1. P2S7 (P21/c): r2SCAN+rVV10 rigidity modulus 7 GPa, modulus of elasticity 17 GPa
2. InZr6N4 (Cmcm): DFT (LDA) rigidity modulus 100 GPa, modulus of elasticity 256 GPa
3. IrNaO3 (Cmcm): DFT-r2SCAN rigidity modulus 57 GPa, modulus of elasticity 147 GPa
4. Ag2In2Se3S (C2): r2SCAN+rVV10 rigidity modulus 13 GPa, modulus of elasticity 35 GPa